Calculated properties

crystal & case & method & remark & result \\
\hline
WCp2H2 adsorbed on hydroxylated α-Al2O3(0001), with 15.3 bridging OH per nm² & coverage 0.73 per nm², intact & r2SCAN+rVV10 & - & net Bader charge on the adsorbate 0.04 e; vacuum level shift on adsorption -0.21 eV \\
H-terminated Si(100)-(2×1), one H per dimer atom & etch step H2O2(g) → H2O (near the surface, with no covalent bond to it) + O (on the site's own Si and its neighbour Ge), with the surface's Si-Ge (the named bond) parted (the first reaction of H2O2 near the Si-Ge dimer bond of (*Ge)2(*GeH)SiH; Ge in place of three of the site's Si neighbours), simulation cell with a 1.18 nm² cross-section parallel to the surface & r2SCAN+rVV10 & this method missed its lab check on barriers; another bond may react more easily & activation barrier (from the adsorbed state) 0.68 eV; transition-state energy (relative to the separated reactants) 0.44 eV; reverse barrier 5.17 eV; overall barrier (largest rise from any state to a later one) 0.68 eV \\
an N dangling bond (backed by three Ga) near the interface of Al2O3 on GaN(0001) & 1.1 Å into the GaN from interface 2, the N face, (000-1), of GaN against Al2O3, total charge 0, reaction: N-H + H′2 → N-H′ + HH′ & RPBE + transition-state theory with a kT/h prefactor & one path at one site in one model; not checked against measurements & log10 of the zero-point-corrected forward rate per second (at 125 °C) -6.8; log10 of the zero-point-corrected forward rate per second (at 400 °C) 1.5; log10 of the zero-point-corrected reverse rate per second (at 125 °C) -6.8; log10 of the zero-point-corrected reverse rate per second (at 400 °C) 1.5 \\
Si(001)-(2×1) with all other surface sites capped by H & reaction Ge2H6(g) → Ge2H5* + H* (dissociative adsorption) at the two atoms of one dimer (bare Ge and bare Ge), cell cross-section 2.36 nm² parallel to the surface & HSE06-D3(BJ)//r2SCAN+rVV10 & not checked against measurements & adsorption energy before reaction (negative if bound) -0.72 eV; reaction energy (from the separated reactants to the product) -2.31 eV \\